First-principles data

At the DFT-r2SCAN level, a (010)-oriented ScBi₃O₆ surface in P2₁/c (6.2-Å-thick slab) shows an ionization potential of 5.69 eV.

At the vdW-DF level, a (110)-oriented Y₂Cu₂Ga surface in Cmmm (11.6-Å-thick slab) shows a density of states within about 0.2 eV of the Fermi level of 0.681 states/eV per atom.

According to SevenNet-l3i5 (machine-learned potential), zinc incorporated on the palladium sublattice (Zn_{Pd}) (12-fold site) in Pd₇SnP₂ in Fmmm (1 of 21 replaced) has a substitution energy of 0.44 eV.

At the DFT-PBEsol level, Ti₂RuNi₂Al₅ in P4/mmm shows a density of states within about 0.2 eV of the Fermi level of 0.609 states/eV per atom, a shear modulus (Hill average) of 75.03 GPa, a Young's modulus (Hill average) of 192.1 GPa, an elastic constant C11 of 228.8 GPa, an elastic constant C12 of 101.2 GPa and an elastic constant C13 of 122.3 GPa.

At the DFT-HSE06 level, CdGa₅Al₅O₁₆ in Cm shows a lattice constant a of 10.07 Å, a lattice constant b of 5.832 Å and a lattice constant c of 9.842 Å.

At the PET-OMAD-S+D3(BJ) (machine-learned potential) level, Al₃GaTe₁₀ in P1 shows a shear modulus (Hill average) of 18.59 GPa, a Young's modulus (Hill average) of 46.33 GPa, a highest zone-centre vibration of the computed cell of 364.2 cm⁻¹, an energy of mixing from Al2Te5 and Ga2Te5 in the C2/m structure of 1.110 meV/atom and a Poisson's ratio (Hill average) of 0.246.

According to DFT (LDA), a (100)-oriented Zr₆MoAg surface in C2/m (9.3-Å-thick slab) has a density of states within about 0.2 eV of the Fermi level of 1.083 states/eV per atom.

At the DFT-PBEsol level, the (10-11) surface of PdAu2Zn2 in R-3m (10.8 Å film) shows a density of states within about 0.2 eV of the Fermi level of 0.202 states/eV per atom.

At the DFT-r2SCAN level, hafnium incorporated on the bismuth sublattice (Hf_{Bi}) in Ca₂BiSbO₆ in R3 (1 of 4 replaced) (remark: doubtful) shows a substitution energy of -5.22 eV.

At the DFT-HSE06 level, a (11-20)-oriented Ba₂CaAu surface in R3m (6.7-Å-thick slab) shows a theoretical band gap of 0.00 eV.

At the PET-OMAD-S (machine-learned potential) level, a (100)-oriented Ti₃Ta surface in Imm2 (7.0-Å-thick slab) shows a surface energy of 2.09 J/m².

According to DFT-r2SCAN, a (100)-oriented MgZn₄Se₄Te surface in Imm2 (8.2-Å-thick slab) has an ionization potential of 5.67 eV.